Computed values

Formula, Symmetry, System, Method, Result, lab value
InBiSr2O6, P21/c, at a temperature of 300 K, r2SCAN, frequency below which heat is carried (50%) 58 cm-1; frequency below which heat is carried (90%) 180 cm-1, -
Nb3P, P42/n, -, PBEsol, electron phonon coupling lambda 0.52; three lowest branches share of lambda 8 %; superconducting temperature 1.8 K; superconducting temperature anisotropic 1.9 K; superconducting temperature by McMillan's formula 2.0 K; superconducting temperature by Allen and Dynes formula 2.1 K, superconducting temperature 1.8 K (Ti3P type (tP32))